Simulation summary

Within r²SCAN, ordered In0.75Ga0.25P (space group #215) is found to have a NLO coefficient d_powder of 56.5 pm/V, a maximum second-order NLO coefficient d for co-polarized fundamental and SH waves of 77.2 pm/V, an optical refractive index of 3.118 and a Miller coefficient of 0.085 pm/V. Within r²SCAN+rVV10, Sr3GeTe4 (space group #31) is found to have a single-axis rms displacement u_rms (Sr, 298 K) of 0.116 Å, a single-axis rms displacement u_rms (Ge, 298 K) of 0.172 Å and a single-axis rms displacement u_rms (Te, 298 K) of 0.120 Å.